| formula | symmetry | system | method | γ_surf [J/m^2] |
|---|---|---|---|---|
| Ge3C | P-6m2 | (11-20) surface, 5.5 Å film | PET-OMat-S (machine-learned potential) | 0.23 |